Task: estimate the r²SCAN result for interstitial N at the coincidence heterointerface joining Al-terminated θ-phase CuAl$_2$(001) to Ta-terminated WC-structured TaN(0001) (1 solute per 1.08 nm², 3:15 surface unit cell match, twist angle 15°, TaN strain 0.1% and -3.7%) (remark: not checked against measurements; an idealized interface, with no sites tried inside the TaN; the host has moments that may be an artifact; the conductor would break within itself first; the fracture surfaces are metastable).
Answer: surface segregation energy of an interstitial solute from bulk CuAl$_2$ onto the CuAl$_2$ fracture surface (< 0 when bound) -0.44 eV